Simulation summary

Formula, Theory, Remark, k_hop per path along the easiest direction (T = 25 °C) [s⁻¹], k_hop per path along the easiest direction (T = 100 °C) [s⁻¹], k_hop per path along the easiest direction (T = 250 °C) [s⁻¹], k_hop per path along the easiest direction (T = 400 °C) [s⁻¹]
single sodium atom on the TiN(111) surface capped by a full NH monolayer at the lattice sites of the next nitrogen layer, transition-state theory on r²SCAN+rVV10, this method missed its lab check on barriers; an idealized termination, 2.3e+07, 2.8e+08, 4.8e+09, 2.3e+10
"adsorbed Ru monomer on compressively strained Cu(111) (1.5%, biaxial)", transition-state theory on PBEsol with r²SCAN+rVV10's prefactor, "not checked against measurements; only a scale, as the barrier is under 3 kT", 6.8e+11, 8.3e+11, 1e+12, 1.2e+12
single Al atom adsorbed on the Ru(0001) surface at a biaxial tensile strain of 1.5%, transition-state theory on RPBE with r²SCAN+rVV10's prefactor, not checked against measurements, 2.2e+09, 9.9e+09, 5.5e+10, 1.4e+11
a single Co adatom on Ta(110) with W in a quarter of its top layer, transition-state theory on PBEsol with r²SCAN+rVV10's prefactor, not checked against measurements; functionals disagree on its spin; the added element's arrangement is assumed, 0.0058, 5.3, 12000, 910000